{"compound": "O-vacancy defect near the interface of an amorphous La2O3 film on amorphous SiO2", "system": "within a-SiO2, 4.6 Å beyond interface 2, first shell of 2 Si", "method": "TASK", "remark": "one site in one model; a metastable level in HSE06; the same calculation in HSE06 missed its lab check", "(0/-1) charge transition level above the VBM of amorphous La2O3 [eV]": 4.51, "(-1/-2) charge transition level above the VBM of amorphous La2O3 [eV]": 4.21}
{"compound": "ordered Mg0.5Zn0.5Se", "space_group": "P-4m2", "system": "Ge substituting for Zn (GeZn), chemically ordered alloy, growth conditions giving the lowest formation energy, Δμ(Ge) = 0 eV, Δμ(Zn) = -1.13 eV with respect to elemental Ge and Zn", "method": "r2SCAN+rVV10 with HSE06 band edges", "remark": "not checked against measurements", "formation energy E_f of the defect with charge +2 for a Fermi level at the top of the valence band [eV]": -1.44, "formation energy E_f of the defect with charge +1 for a Fermi level at the top of the valence band [eV]": -0.34, "formation energy E_f of the defect with charge 0 for a Fermi level at the top of the valence band [eV]": 1.09, "formation energy E_f of the defect with charge -1 for a Fermi level at the top of the valence band [eV]": 4.33, "E_form (EF at midgap) [eV]": 1.09}
{"compound": "interstitial O in amorphous In-Ga-Zn oxide (In:Ga:Zn = 1:3:6)", "system": "at a site where it rests at charge 0 as a peroxide ion, with O bonded to Ga at 1.92 Å, Zn at 2.02 Å, and O bonded to Zn at 2.05 Å, Zn at 2.06 Å, In at 2.65 Å, Fermi level at the conduction band minimum, against ½O2", "method": "DD-PBE0", "remark": "a learned potential made the glass; not checked against measurements, and a related check on crystals missed; one site in one model; a lower form exists", "energy required to form the defect in charge state -2 [eV]": -2.10}
{"compound": "bulk MgF2", "space_group": "P42/mnm", "system": "etch reaction MgF2(s) + 2 CH3CN(g) → MgF2(CH3CN)2(g)", "method": "rev-vdW-DF2//r2SCAN+rVV10", "remark": "only r2SCAN+rVV10 has a lab check's verdict", "energy of the overall reaction per atom removed [eV]": 2.16}
{"compound": "monoclinic HfO2(001) slab supported on non-crystalline SiO2", "system": "Hf atom (bonded to 6 O at 2.06 to 2.33 Å and 1 Si at 2.86 Å; 2.0 Å from the defect's centre; 0.9 Å into the monoclinic HfO2 from the interface) at an O vacancy (charge -1; spin moment 1 μB; 0.6 Å into the amorphous SiO2 from the interface) in a stack", "method": "PBEsol ΔSCF on HSE06 geometries", "remark": "atoms' shifts narrowly missed their lab check; one small model of the interface; the mean of any spin-split line; the frozen core made Hf's shifts 21% too large in test molecules", "ΔBE (Hf 4f, same atom, with defect minus without) [eV]": -1.32}
{"compound": "reaction Rh(C2H4)2(Cp)* → Rh(C2H4)2* + (Cp)* on Rh(111) precovered with 5.1 H per nm²", "system": "1.57 nm² of surface per periodic cell", "method": "harmonic transition-state theory on rev-vdW-DF2", "remark": "this method missed its lab check on clean surfaces' barriers; the path may rise further; only an estimate, as no saddle converged; may be too fast, as any rise to the separated fragments isn't counted", "log10 of the forward rate constant in s⁻¹ at 200 °C": 5.6, "log10 of the forward rate constant in s⁻¹ at 300 °C": 6.8, "log10 of the forward rate constant in s⁻¹ at 400 °C": 7.7}
{"compound": "ZnTe (F-43m) with I replacing 3.12% of the Te atoms (5.6×10²⁰ cm⁻³)", "system": "neutral dopant repeated periodically, cell clamped at the dopant-free r2SCAN+rVV10 lattice, SO coupling ignored", "method": "LAK on r2SCAN geometries", "remark": "not checked against measurements", "ratio of free-electron concentration to dopant concentration": 1}
{"compound": "second transition state of Si-O bond rupture in the wet etching of SiO2 by aqueous OH⁻ (cluster model SiF3-OSiH3)", "system": "4 further explicit waters, etchant at 1 mol/L, associative path; at this point: Si-O forms", "method": "ωB97M-V/SMD//B3LYP-D4", "bond order (Wiberg) of the Si–O linkage to the departing fragment": 0.63, "IAO charge on the central Si atom [e]": 1.96, "IAO partial charge of the leaving oxygen atom [e]": -1.03, "bond order (Wiberg) of the nascent Si–O bond": 0.14}
{"compound": "amorphous Si3N4 with 4.3 F and 4.3 NH per nm²", "system": "O atom (bonded to H and C, and to Si of the surface; donating an H bond to N) of intact adsorbed EtOH, coverage 0.86 per nm²", "method": "r2SCAN ΔSCF on r2SCAN+rVV10 geometries", "remark": "its lab check passed, but had no case like this; one small patch, and a learned potential made the glass; the surface is metastable, as it has a lower form", "O 1s BE (vs. E_vac of the adsorbate-free surface, one-point calibration to experiment) [eV]": 538.69}
{"compound": "amorphous Ga-Zn oxide (Ga:Zn = 1:1)", "system": "Ga atom (with a share of the trapped electrons; neighbours O at 1.85, 1.92 and 1.94 Å; nearest metal Zn at 2.43 Å; 1.47 Å from the defect) at an O vacancy with one H 2.8 Å away (charge -1; as H on metal; the missing O was bonded to 2 Ga and 1 Zn; the metals nearest to the vacant site are Ga at 1.5 Å, Zn at 1.9 Å, Ga at 2.1 Å, Zn at 3.3 Å and Ga at 3.4 Å)", "method": "r²SCAN", "remark": "a learned potential made the glass; metals trap two of the electrons", "number of s electrons gained within the atom's sphere on introducing the defect": 0.10}
{"compound": "IGZO (InGaZnO4)", "space_group": "P2/m", "system": "Mg–N complex (MgZn–NO), cations ordered, O site, first shell of 2 Ga + 2 Zn with mean distance 2.03 Å, m_tot = 1 μB at q = +2 and 0 μB at q = +1, metastable (not lowest-energy) state at q = +2", "method": "HISS", "remark": "one charge is never the lowest (negative U); the pair isn't bound at some charges; such barriers missed their lab check, and real ones can be far lower", "Eb,n (classical, CC diagram, q = +2 before capture) [eV]": 0.08, "Marcus barrier height for electron trapping at the defect with charge +2 [eV]": 0.09, "Marcus barrier height for hole trapping at the defect with charge +1 [eV]": 0.00}
{"compound": "m-hafnium oxide", "system": "Br substituting for O (BrO), charge +2, spin 1/2, on the O site with 3 Hf at a mean 2.08 Å, about C1 symmetry, nucleus: O with 4 Hf at 2.17 to 2.28 Å, 4.89 Å from the atom with the most spin", "method": "PBEsol on HSE06 geometries", "remark": "this charge is never the stable one", "isotropic hyperfine parameter a for ¹⁷O [MHz]": -6.04, "¹⁷O anisotropic HFCC A_aniso (A∥ = A_iso + 2A_aniso) [MHz]": -6.00, "e²qQ/h for ¹⁷O [MHz]": -0.63, "∫(ρ↑ − ρ↓) dV over the atom's Voronoi cell [electrons]": 0.039}
{"compound": "bilayer of H-WSeTe (Te-W-Se from the bottom) on H-WSeTe (Se-W-Te from the bottom) sliding from AbA BaB to AbA CbC stacking", "system": "bottom-up stacking notation, uppercase anions", "method": "DFT-LDA", "remark": "not checked against measurements; the LDA lacks long-range dispersion", "interlayer binding energy per unit area in the AbA BaB configuration [meV/Å^2]": 15.40}
{"compound": "corundum (alumina)", "system": "C–Zn complex (CO–ZnAl), global-minimum configuration found for each charge state", "method": "HSE", "remark": "not checked against measurements", "relaxation volume of the defect with charge +2, electron chemical potential at the VBM [Å³]": 11.1, "relaxation volume ΔV_rel of the +2 charge state, Fermi energy at the conduction band edge [Å³]": 27.5}
{"compound": "non-crystalline In-Zn oxide of metal composition In:Zn = 1:3", "system": "O atom (neighbours Zn at 1.86 Å (which has 3 O), Zn at 1.95 Å (4 O), Zn at 2.02 Å (4 O), Zn at 2.12 Å (5 O); 2.69 Å from the defect) at an O vacancy (charge +2; the missing O was bonded to 1 In and 3 Zn; nearest metals Zn at 2.2 Å, Zn at 2.4 Å, Zn at 2.4 Å, In at 2.6 Å and Zn at 3.1 Å)", "method": "r2SCAN with a full core hole", "remark": "such values missed their lab check; a learned potential made the glass", "O K-edge absorption onset shift relative to the same atom without the defect [eV]": -0.14, "O K-edge XAS centroid shift vs. the same atom in the defect-free structure [eV]": 0.58}
{"compound": "non-crystalline In-Zn oxide of metal composition In:Zn = 1:5", "system": "Zn atom (bonded to 4 O; to 5 O without the defect; 2.40 Å from the defect) at an O vacancy (charge +2; the missing O was bonded to 2 In and 2 Zn; nearest metals Zn at 2.3 Å, Zn at 2.4 Å, In at 2.4 Å, In at 2.7 Å and Zn at 2.9 Å)", "method": "HSE06 on r2SCAN geometries", "remark": "such values missed their lab check; a learned potential made the glass", "nuclear quadrupole coupling constant C_Q of ⁶⁷Zn [MHz]": 18.6}
{"compound": "tetragonal strontium titanate", "space_group": "I4/mcm", "system": "Cu substituting for Ti (CuTi), total magnetization (μB): 0 for q = +1, 1 for q = 0", "method": "HSE", "remark": "a lower electronic state was found; depends on the cell's size; may include a distortion of the host itself; such barriers missed their lab check, and real ones can be far lower", "Eb,n (classical, CC diagram, q = +1 before capture) [eV]": 0.37, "Marcus barrier height for electron trapping at the defect with charge +1 [eV]": 0.42, "classical hole capture barrier at charge 0 from the configuration coordinate diagram [eV]": 0.07, "Marcus barrier height for hole trapping at the defect with charge 0 [eV]": 0.08}
{"compound": "dissociation of adsorbed SiCl2N(CH3)2 into adsorbed N(CH3)2 and SiCl2 on Ni/Si-terminated NiSi(010) (lattice parameters b < a < c)", "method": "r2SCAN+rVV10//rev-vdW-DF2", "remark": "the same calculation in rev-vdW-DF2 missed its lab check", "intrinsic activation energy of the surface step, from the adsorbed reactant [eV]": 0.47}
{"compound": "pristine β-Ga2O3(010)", "system": "Cl atom (in Cl4Ta; bonded to Ta) of reacted TaCl5 (split into Cl4Ta (on Ga and O) and Cl (on Ga)), θ = 0.73 nm⁻²", "method": "r2SCAN on r2SCAN+rVV10 geometries", "remark": "the surface is metastable, as it has a lower form; other products may be lower", "ground-state QTAIM charge of Cl [e]": -0.56, "q_Bader(Cl) with the core hole (hole charge included) [e]": 0.10, "number of electrons gained by the adsorbate on core-hole formation from Bader analysis, which overestimates the charge transfer": 0.36}
{"compound": "α-quartz silica", "space_group": "P3_221", "system": "Ga–Ge complex (GaSi–GeSi), charge +1, spin 1, about C1 symmetry, nucleus: Ge with 4 O at 1.70 to 1.83 Å, part of the defect, 1.83 Å from the atom with the most spin", "method": "DD-PBE0 on HSE06 geometries", "remark": "the isotropic part lacks core polarization", "isotropic hyperfine coupling A_iso of the ⁷³Ge nucleus [MHz]": 7.71, "⁷³Ge anisotropic hf coupling A_aniso (A∥ = A_iso + 2A_aniso) [MHz]": 0.23}
{"compound": "silicon (Si)", "space_group": "Fd-3m", "system": "interstitial Ni at the perfect screw dislocation, Burgers vector 1/2⟨110⟩, line along ⟨110⟩, core structure: glide set, reconstructed with a double period, one defect per 15.4 Å of line", "method": "r²SCAN", "remark": "this method missed its lab check", "defect–dislocation interaction energy at defect charge q = 0, with attraction counted as positive [eV]": 0.72}
{"compound": "amorphous In-Ga-Zn-O (In:Ga:Zn = 3:1:2)", "system": "O atom (bonded to 4 Zn; 2.60 Å from the defect) at an O vacancy with one H 4.0 Å away (charge -1; as H on metal; the missing O was bonded to 2 In and 2 Zn; the metals nearest to the vacant site are In at 1.3 Å, In at 1.7 Å, In at 2.8 Å, Zn at 3.8 Å and Ga at 3.8 Å)", "method": "LAK on r2SCAN geometries", "remark": "such values missed their lab check; a learned potential made the glass; metals trap two of the electrons, and in HSE06 such forms are almost never as stable as charge +1", "nuclear quadrupole coupling constant C_Q of ¹⁷O [MHz]": 1.00}
{"compound": "Ti–O bond cleavage in Ti(OH)2F-OTi(OH)3 (a cluster model of TiO2) by HF2⁻ in aqueous solution", "system": "extra explicit waters: 3, etchant: 1 M, path: new group binds to the metal first", "method": "PBE0-D3(BJ)/SMD//B3LYP-D4", "remark": "this method missed its lab check; includes the metal's uptake of water; the metal may hold too few waters; forms with a further bridge, which can be much lower, were left out", "ΔG of the reactant complex vs. separated reactants (25 °C) [kJ/mol]": 2.8, "Gibbs free energy change at 25 °C from the separated reactants to transition state 1 (Ti-F bond-forming step) [kJ/mol]": 12.9, "free-energy difference at 25 °C (first intermediate, with the bond intact and a non-water entering group attached to the metal, minus separated reactants) [kJ/mol]": -31.9, "Gibbs free energy of TS2 (Ti–F bond formation) relative to the separated reactants at 25 °C [kJ/mol]": -16.6, "Gibbs energy of the 2nd intermediate with respect to the infinitely separated reactants at 25 °C (bond retained, new group other than water coordinated to the metal) [kJ/mol]": -48.2, "Gibbs free energy of TS3 (Ti-O bond cleavage) relative to the separated reactants at 25 °C [kJ/mol]": 6.1}
{"compound": "amorphous In-Ga-Zn-O (In:Ga:Zn = 1:4:1)", "system": "Ga atom (neighbours O at 1.84, 1.85 and 1.85 Å; nearest metal Ga at 3.06 Å; 1.69 Å from the defect) with the most spin in its sphere at an O vacancy with one H 4.3 Å away (charge 0; as H on metal; the missing O was bonded to 3 Ga; the metals nearest to the vacant site are Ga at 1.7 Å, Zn at 2.0 Å, In at 2.1 Å, Ga at 3.1 Å and Zn at 3.4 Å)", "method": "HSE06 on r2SCAN geometries", "remark": "not checked against measurements; a learned potential made the glass; this method's Ga and In couplings were 30 to 70% too small in two measured radicals; the isotropic part lacks core polarization; this form is never the stable one in HSE06", "isotropic average Tr(A)/3 of the ⁶⁹Ga hyperfine tensor [MHz]": 1777, "gallium-69 principal hyperfine value of least magnitude [MHz]": 1705, "⁶⁹Ga hyperfine tensor eigenvalue of second-largest magnitude [MHz]": 1708, "largest-magnitude principal component of the gallium-69 hyperfine interaction [MHz]": 1919}
{"compound": "gaseous IrCp(CO)(CNMe)", "system": "name: carbonyl(cyclopentadienyl)(methyl isocyanide)iridium", "method": "binary-encounter-Bethe (BEB) theory on G0W0 levels//ωB97X-D3(BJ)", "remark": "not checked against measurements", "total ionisation cross section σ_ion for 50 eV electrons [Å²]": 28.8, "total ionisation cross section σ_ion for 70 eV electrons [Å²]": 30.2, "total ionisation cross section σ_ion for 100 eV electrons [Å²]": 29.4, "total ionisation cross section σ_ion for 200 eV electrons [Å²]": 23.4, "total ionisation cross section σ_ion for 500 eV electrons [Å²]": 13.8, "total ionisation cross section σ_ion for 1000 eV electrons [Å²]": 8.38}
{"compound": "CuBr bulk", "space_group": "F-43m", "system": "etch reaction CuBr(s) + Hhfac(g) → Cu(hfac)(g) + HBr(g)", "method": "RPBE//r2SCAN+rVV10", "remark": "only r2SCAN+rVV10 has a lab check's verdict", "energy of the overall reaction per atom removed [eV]": 1.72}
{"compound": "a single Zr adatom on Mo(211)", "method": "r2SCAN+rVV10", "remark": "this method missed its lab check on barriers; the program warned about an electronic state; the slab's magnetism may be an artefact", "exchange diffusion barrier with a surface atom [eV]": 1.571}
{"compound": "hafnium carbide (HfC)", "space_group": "Fm-3m", "system": "Fe diffusion via vacancies, C-site substitutional–vacancy pair, vacancy also on the C site", "method": "PBEsol on r2SCAN geometries", "local magnetic moment on Fe in the transition state [μ_B]": 1.02}
{"compound": "MFM capacitor at V = 0 (film: Pca21 Hf0.5Zr0.5O2 (001), both electrodes: Mo (110))", "system": "8 cation monolayers of ordered alloy strained +1% biaxially, misfit taken up by straining the bcc Mo, atomically abrupt interfaces, no domain walls, polarization referred to the cubic fluorite structure", "method": "RPBE on r2SCAN+rVV10 geometries", "remark": "the same calculation in HSE06 missed its lab check", "Schottky barrier for electrons ΦBn (P toward the contact) [eV]": 1.16}
{"compound": "gas-phase abstraction Ti(N(CH3)2)2Cl2 + O → Ti(CH3NCH2)(N(CH3)2)Cl2 + OH", "method": "transition-state theory with Eckart tunneling on PBE0-D3(BJ)//ωB97X-D3(BJ)", "remark": "not checked against measurements; in ωB97M-V at 300 °C it's limited by collisions, so only an upper bound; overstated, as the saddle lies below the reactants; the pair may be trapped as a complex", "log10(k∞/cm³ molecule⁻¹ s⁻¹) at 100 °C": -9.2, "log10(k∞/cm³ molecule⁻¹ s⁻¹) at 200 °C": -9.2, "log10(k∞/cm³ molecule⁻¹ s⁻¹) at 300 °C": -9.1, "log10(k∞/cm³ molecule⁻¹ s⁻¹) at 400 °C": -9.1}
{"compound": "quartz-type germanium dioxide", "system": "vacancy–vacancy complex (VGe–VO), charge +1, spin 1/2, about C1 symmetry, nucleus: Ge with 4 O at 1.70 to 1.92 Å, part of the defect, 4.25 Å from the atom with the most spin", "method": "DD-PBE0 on HSE06 geometries", "remark": "the isotropic part lacks core polarization", "isotropic hyperfine coupling A_iso of the ⁷³Ge nucleus [MHz]": 0.03, "⁷³Ge anisotropic hf coupling A_aniso (A∥ = A_iso + 2A_aniso) [MHz]": -0.03}
{"compound": "amorphous In-Ga-Zn-O (In:Ga:Zn = 3:1:1)", "system": "Ga atom (with a share of the trapped electrons; neighbours O at 1.90, 1.99, 2.02 and 2.04 Å; nearest metal In at 2.85 Å; 1.82 Å from the defect) at an O vacancy (charge 0; the missing O was bonded to 1 In and 2 Ga; nearest metals In at 1.4 Å, Ga at 1.8 Å, Ga at 2.3 Å, In at 3.5 Å and In at 3.5 Å)", "method": "r²SCAN", "remark": "a learned potential made the glass; it may ionize in a larger cell", "number of s electrons gained within the atom's sphere on introducing the defect": 0.07}